Computed values

gaseous IF, name: iodine monofluoride by ωB97X-D3(BJ) → Hirshfeld charge on the I atom 0.19 e, Hirshfeld charge on the F atom -0.19 e